Task: estimate the DFT (PBEsol) result for the (001) surface of LaSbO4 (I41/a) (5.8 Å film).
Answer: calculated energy gap 2.79 eV

Task: estimate the r²SCAN+rVV10 result for a (110)-oriented surface of V4CrMn (P4/mmm, #123) (film 8.1 angstroms in thickness).
Answer: average DOS within approximately ±0.2 eV of the Fermi level 0.980 states/eV per atom